Calculated properties

formula	system	theory	shortest bond length of F at its most favourable position at the domain wall [Å]	F Bader charge at the energetically favored wall site [e]	d_min(F) in the preferred domain [Å]	net Bader charge of F in the lower-energy domain [e]
F on the N site at the 180° domain boundary on the (21-30) plane in wurtzite GaN	kinked IDB*, kink spacing 2½ cells, migrating by kink motion, charge state +2, one defect per 87 Å² of wall	r²SCAN+rVV10	2.09	-0.83	2.17	-0.83